r²SCAN+rVV10 predicts that InNbTeO5(TeO3) (Pca21) has a net magnetic moment μ of 0.00 μB/atom.

r²SCAN+rVV10 gives cubic In3Ca (Pm-3m, no. 221) a net magnetic moment μ of 0.00 μB/atom.

r²SCAN+U gives monoclinic MnCeRb2O4 (P2/m, no. 10) an atomic volume of 16.6 Å3/atom.

r2SCAN meta-GGA gives tetragonal CuTi2Sb3 (P-4m2, no. 115) a shear elastic modulus of 54 GPa and an elastic modulus (E) of 138 GPa.

r2SCAN meta-GGA predicts that SC16 GaAs (Pa-3) has a net magnetic moment μ of 0.00 μB/atom.

r2SCAN meta-GGA gives RbZnScSe3 (Cmcm) a density of 4.47 g/cm3, an E_compound − E_competing phases of -20 meV atom⁻¹ and an atomization energy per atom of 3.84 eV/atom.

r²SCAN+U gives Ni2InSbO6 (R3) an energy gain ΔE of the spin-spiral (SS) state vs. the lowest collinear state of 0.0 meV per magnetic atom, a spin rotation per unit length along the spiral propagation direction of 0 ° per nm, a canting angle from collinear alignment of the spin spiral's closest spins that rotate relative to each other of 0.00 degrees and a share of the cost of twisting the spins removed by exchange frustration of 15 %.

RPBE predicts that tetragonal yttrium dicarbide(110) (I4/mmm, no. 139) (slab: large) has a RPBE-calculated adsorption energy E_ads for OH of -1.01 eV.